Computed values

Compound & Case & Functional & Length of the shortest adsorbate-to-surface P-Hf bond [Å] & Largest P-H bond length change, adsorbed minus free molecule [Å] \\
\hline
PH3 adsorbed on hydroxylated monoclinic HfO2(001), with 7.6 bridging OH per nm² & coverage 0.95 per nm², intact & r2SCAN+rVV10 & 2.96 & -0.009 \\